a regular Al-O bond near the interface of Al2O3 on As-terminated In0.5Ga0.5As(001), 1.0 Å into the amorphous Al2O3 from interface 1, the upper As-terminated (001) face of In0.5Ga0.5As against Al2O3, total charge 0, reaction: Al-O + HCl → Al-Cl + H-O | hybrid DFT (HSE06) (remark: one path at one site in one model; the bonds that change differ from those named; an end point may not be fully relaxed; more than one step, with one saddle converged; not checked against measurements) | ΔETS vs. neutral site + HCl(g) 2.25 eV